DFT (PBEsol) gives Mg4N6NbTa (C2) a static dielectric constant ε_0 of 75.0. r2SCAN meta-GGA gives GeLi2MgTe4 (I-4) a static dielectric constant ε_0 of 8.3. DFT (PBEsol) gives Li2AgAuTiS4 (I222) a static dielectric constant ε_0 of 9.0. r²SCAN+D3(BJ)-ATM predicts that cadmium cyanamide (CdCN2) (R-3m) (biaxially strained by -1% in the (0001) plane) has a static dielectric constant ε_0 of 10.5. DFT (PBEsol) gives yttrium oxyfluoride (YOF) (P4/nmm) a static dielectric constant ε_0 of 23.1. DFT (PBEsol) gives BaO3PbSn (Cc) a static dielectric constant ε_0 of 14.0. r2SCAN meta-GGA predicts that Al2CuLiS4 (I-4) (using the LiCuAl2Se4 cell parameters) has a static dielectric constant ε_0 of 9.3. DFT (PBEsol) gives Al2Se5 (I4/m) (biaxially strained by -1% in the (001) plane) a static dielectric constant ε_0 of 19.8. r2SCAN meta-GGA gives ZnSiO3 (P-1) a static dielectric constant ε_0 of 6.5. DFT (PBEsol) gives SrLa2Se4 (Fd-3m) a static dielectric constant ε_0 of 13.0. PBEsol+U predicts that Be2MgS2Se2Zn (P2) has a static dielectric constant ε_0 of 8.3. DFT (PBEsol) predicts that Ga2Li2S3Se (C2) has a static dielectric constant ε_0 of 8.1. r2SCAN meta-GGA gives BeBr3Rb (Cmc21) a static dielectric constant ε_0 of 5.8. DFT (PBEsol) gives AlIn2N5Sc2 (R3m) a static dielectric constant ε_0 of 38.3. DFT (PBEsol) predicts that KORb (F-43m) has a static dielectric constant ε_0 of 9.5. r²SCAN+D3(BJ)-ATM gives brookite titania a static dielectric constant ε_0 of 59.2. In experiments on it, the static permittivity is 80 (brookite, natural mineral sample).